When Ga₂AlN₂Sb (space group P3m1) is calculated with DFT (r2SCAN), the density ρ is 5.348 g/cc, the average nearest-neighbor distance is 2.063 Å, the a is 3.136 Å, the cell length c is 23.06 Å and the average distance from the Sb site to its 4 nearest neighbors is 3.036 Å.

When MgCd₃HgTe₅ (space group R3m) is calculated with DFT (PBEsol), the wavenumber of the lowest-lying optical phonon at the Brillouin zone centre (negative if imaginary) is 18.54 cm⁻¹, the directionally averaged lattice thermal conductivity κL at 300 K is 2.201 W m-1 K-1, the phonon thermal conductivity κph in the plane normal to c at 300 K is 2.528 W m-1 K-1 and the average κL at 300 K (isotopically pure) is 2.228 W m-1 K-1.

We ran DFT (r2SCAN) on ordered Mg₀.₂Cd₀.₈Te (space group Imm2) and found that its total (electronic + ionic) dielectric constant is 9.9.

When ScHf₂Zr₂ (space group C2/m) is calculated with PET-OMAD-S (machine-learned potential), the vt (polycrystal) is 1.783 km/s and the θD from elastic constants is 213.3 K.

When wurtzite BeSe (space group P63mc) is calculated with rev-vdW-DF2, the calculated minimum direct band gap is 4.019 eV. Experiment gives BeSe (zincblende, F-43m) a smallest direct gap of 5.5 eV (direct gap at zone centre).

When tetradymite (Bi₂Te₂S) is calculated with r2SCAN+D3(BJ), the a is 4.255 Å, the cell length c is 30.44 Å, the density ρ is 7.362 g/cc and the average nearest-neighbor distance is 3.015 Å. Experimentally, it has a = 4.238, c = 29.589 Å (tetradymite) and a density of 7.237 g/cm³ (tetradymite, natural mineral).

We ran DFT (r2SCAN) on K₂NaI₃ (space group Immm) and found that its electron effective mass is 0.33 mₑ.

When CaCdOS (space group P6₃mc) (on the lattice of CaCdOSe) is calculated with DFT (r2SCAN), the wavenumber of the lowest-lying optical phonon at the Brillouin zone centre (negative if imaginary) is 47.56 cm⁻¹, the mean electronic dielectric constant ε∞ is 4.539, the n_avg (long-wavelength limit, mean over directions) is 2.130 and the birefringence (ne − no) is -0.061.

We ran DFT (r2SCAN) on TaTiNb₄Si₄ (space group P4/m) (+1% biaxial strain in the (001) plane, other dimensions held) and found that its mean density of states in a window of roughly ±0.2 eV centred on EF is 0.516 states/eV per atom, its strain energy Es is 4.795 meV per atom and its mean in-plane stress (negative in compression) is 4.711 GPa.

When Sr₂AuAs (space group R3m) is calculated with DFT (LDA), the mean atomic volume is 30.2 Å3/atom.

When MgBi2O6 (space group P-31m) is calculated with hybrid DFT (HSE06), the calculated Eg is 2.14 eV. Measurements on MgBi2O6 (P42/mnm) find a band gap of 1.8 eV (approximate, n-type conducting).

We ran hybrid DFT (HSE06) on RuPdGaAl (space group F4̄3m) and found that its elastic modulus C44 is 104.3 GPa, its Poisson's ratio from the Hill-averaged bulk and shear moduli is 0.318, its vL (polycrystal) is 5.801 km/s, its vt (polycrystal) is 2.999 km/s and its θD from elastic constants is 418.7 K.